First-principles data

DFT (r2SCAN) run on NaCsPH (P3m1, trigonal) finished: volume = 27.6 Å³ per atom
rVV10 run on Zr3TiSe2Te6 (P2/m) finished: D(E) averaged from about 0.4 eV below to about 0.4 eV above E_F = 0.390 states/eV per atom, Hill shear modulus = 18.75 GPa, polycrystalline Young's modulus (Hill) = 46.52 GPa, Poisson's ratio (Voigt–Reuss–Hill average) = 0.241
DFT (r2SCAN) run on IrAgS₂ (R3̄m, rhombohedral) finished: heat of formation = -0.40 eV per atom
DFT (PBEsol) run on MgSb₂ (Pna2₁, orthorhombic) finished: speed of sound (shear waves, polycrystal) = 1.660 km/s, Debye temperature derived from elastic moduli = 168.9 K
HSE12s run on AlCrH₆ (R3̄, rhombohedral) (remark: without LO-TO splitting) finished: highest-frequency Γ mode without LO–TO splitting = 2088 cm-1
hybrid DFT (HSE06) run on CrYF₆ (R3̄, rhombohedral), ε_biax = -3% in the (0001) plane (remark: doubtful: two programs disagree under PBEsol) finished: lattice parameter c = 14.27 angstrom, out-of-plane strain normal to (0001) = 1.121 %
DFT (r2SCAN) run on BiZnSrNa (F4̄3m, cubic) finished: lowest zone-center optical phonon frequency (negative if imaginary) = 59.16 cm-1
r2SCAN+rVV10 run on AlB₃N₄ (Cm, monoclinic), +1.6% uniaxial deformation along [100], cell otherwise fixed finished: E(ε) − E(0) = 1.192 meV atom⁻¹, uniaxial stress (tension positive) = 3.267 GPa
DFT (r2SCAN) run on Y2Ru3Pt (R-3m) finished: volume = 17.9 Å³ per atom
rVV10 run on Ta₂PdS₄Se₂ (C2/m, monoclinic) finished: heat of formation = -0.85 eV per atom
PBEsol+DMFT run on IrRuMnNb (F4̄3m, cubic), ε_biax = -0.5% in the (111) plane finished: maximum long-time d-shell magnetic moment in the paramagnetic phase = 3.901 Bohr magnetons, largest instantaneous d-shell moment m_inst = 4.009 Bohr magnetons
hybrid DFT (HSE06) run on Zn₂AgLu (Fm3̄m, cubic) finished: calculated bandgap energy = 0.00 eV
r2SCAN+SOC run on Nb₅TaS₆ (P3̄1m, trigonal), ε_biax = +3% in the (0001) plane finished: volume = 16.1 Å³ per atom
DFT (PBEsol) run on AuCu2VSe4 (P-42m) finished: Debye temperature derived from elastic moduli = 210.6 K
optPBE-vdW run on SnZnSc (Cmcm, orthorhombic) finished: volume = 20.4 Å³ per atom
EAM (force field) run on AuAgPt₂ (P2/m, monoclinic), ε_biax = +2% in the (001) plane finished: volume = 15.8 Å³ per atom